Simulation summary

optB86b-vdW predicts that orthorhombic Hf2N2Se (space group Immm) (remark: doubtful) has an electron band mass of 0.43 m_e. MACE-MPA-0 (machine-learned potential) predicts that CoZn3 (space group I4/mmm) has a ΔHf of -0.03 eV per atom. DD-r2SCANH gives tetragonal GdAgOSe (space group P4/nmm) a net magnetization of 1.75 Bohr magnetons per atom. v2-sregTM gives MgLa4Ag2Zn (space group R-3m) (+1% uniaxial strain along [0001], other dimensions held) an electronic DOS in a window of about ±0.2 eV centered on the Fermi energy of 1.189 states/eV per atom. HSE06 predicts that rhombohedral Cu6Sn (space group R-3m) has a calculated energy gap of 0.00 eV. HSE06 gives orthorhombic BaAuGa2 (space group Cmcm) an elastic Debye temperature θD of 191.6 K. rev-vdW-DF2 gives Ge2Bi2S5 (space group P-3m1) (+2.4% biaxial strain in the (0001) plane, other dimensions held) a median energy of optical excitations of 2.667 eV, an energy difference ΔE with respect to the unstrained lattice of 9.451 meV per atom and an average in-plane normal stress (+ tensile, − compressive) of 2.720 GPa. rev-vdW-DF2 gives Nb4Pt3Rh (space group Pmmm) (remark: doubtful: it includes the strain energy of another functional's geometry) a ΔHf of -0.62 eV per atom. r2SCAN+rVV10 gives MnP-type molybdenum monoarsenide an electronic DOS in a window of about ±0.2 eV centered on the Fermi energy of 0.524 states/eV per atom. HSE06 gives tetragonal ordered Ba0.5Sr0.5Cl2 (space group P4/mmm) (+2.4% (110) biaxial strain, out-of-plane dimension fixed) an average nearest-neighbor distance of 3.132 angstrom, a shortest Ba–neighbor distance in the first coordination shell of 3.202 angstrom and a distance from barium to the furthest atom in its first coordination sphere of 3.202 angstrom. MGGAC predicts that rhombohedral Ga2AlB2As5 (space group R3m) (R3m site ordering, fraction of unlike pairs = 30%) has a hole conductivity effective mass (directional harmonic mean) of 0.271 m_e. sX-LDA gives rhombohedral HNiOF (space group R3m) (++−− spin pattern) a max. atomic spin moment ms of 1.820 μB and an energy relative to the FM-initialized state of 10.10 meV per Ni atom. r2SCAN+D3(BJ) predicts that monoclinic C2N2O6S2 (space group C2/c) (remark: doubtful) has an average volume per atom of 12.8 Å³/atom. r2SCAN+rVV10 gives triclinic Pt2NiPdO8 (space group P-1) an average volume per atom of 10.9 Å³/atom. PBEsol gives tetragonal ZrNbNi12Sb2 (space group I4/mmm) a ΔHf of -0.27 eV per atom. LDA gives rhombohedral Sr2PtAl (space group R3m) an electronic DOS in a window of about ±0.2 eV centered on the Fermi energy of 0.813 states/eV per atom and a mean Fermi speed of 3.948 10⁵ m/s.